DFT results

hexagonal PdRh (P-6m2) by PBEsol => atomic volume 14.1 Å³ per atom
tetragonal ordered Al₀.₈Ga₀.₂ (I4/m) by HSE06 => K0 76 GPa
cubic AgGeSb (F-43m) by LDA => atomic volume 22.3 Å³ per atom
rhombohedral Ba₂GeI₆ (R-3m) by PET-OMAD-S+D3(BJ) (machine-learned potential) => Voigt–Reuss–Hill shear modulus 6.73 GPa, polycrystalline Young's modulus (Hill) 17.70 GPa, c11 25.66 GPa, c12 10.76 GPa, c13 12.10 GPa, c33 22.98 GPa